Simulation summary

[DFT (PBE)] Sn3H, sheet, with F for the outermost H (remark: doubtful: the k-points may have missed a band edge, or a crossing of bands): E_vac − E_CBM = 6.75 eV
[SCAN] ilmenite-type MgSnO3 in R-3, (0001) surface, 18.8 Å film: E_vac − E_CBM = 3.04 eV
[DFT (PBEsol)] dicalcium nitride hydride(11-20) slab in P-3m1, no. 164, 10.4 Å film: E_vac − E_CBM = 1.57 eV
[HSE06@PBE] ordered ZrPtSe0.5S3.5, atomically thin sheet (remark: doubtful): E_vac − E_CBM = 5.00 eV
[DFT (PBEsol)] SSe5Sn3, atomically thin sheet (remark: doubtful): E_vac − E_CBM = 5.27 eV
[DFT-LDA] 2H-SSeW, atomically thin sheet, 3 layers (remark: doubtful): E_vac − E_CBM = 3.64 eV
[DFT-LDA] ordered LiTa0.5Nb0.5N2(010) slab in C2/m, no. 12, 7.6 Å film: E_vac − E_CBM = 4.13 eV
[HSE06 hybrid DFT] Ga2SeS, neutral S-on-Se antisite in a sheet, 36-atom cell (remark: doubtful): E_vac − E_CBM = 3.20 eV